Compound  Space group  Case  Method  Remark  Result
Zr  P6_3/mmc, No. 194  interstitial Cr (Cr_{i}) diffusion  PBEsol on r2SCAN geometries  not checked against measurements  solution energy at the highest saddle point, relative to bulk Cr 2.17 eV
ZrB2  P6/mmm, No. 191  interstitial In (In_{i}) diffusion  optB86b-vdW on r2SCAN geometries  not checked against measurements; may not be converged with the cell's size; a lower path may be missing  solution energy at the highest saddle point, relative to bulk In 15.39 eV
MoSi2  I4/mmm, No. 139  interstitial Be (Be_{i}) diffusion  RPBE on r2SCAN geometries  not checked against measurements; may not be converged with the cell's size  solution energy at the highest saddle point, relative to bulk Be 4.75 eV
Ti  P6_3/mmc, No. 194  interstitial Pd (Pd_{i}) diffusion  PBEsol on r2SCAN geometries  not checked against measurements; a lower path may be missing  solution energy at the highest saddle point, relative to bulk Pd 1.55 eV
Nb  Im-3m  Zn migration by the interstitial mechanism  optB86b-vdW on r2SCAN geometries  not checked against measurements  solution energy at the highest saddle point, relative to bulk Zn 3.26 eV
TaN  P-62m, No. 189  interstitial Ir (Ir_{i}) diffusion  PBEsol on r2SCAN geometries  not checked against measurements; may not be converged with the cell's size  solution energy at the highest saddle point, relative to bulk Ir 10.69 eV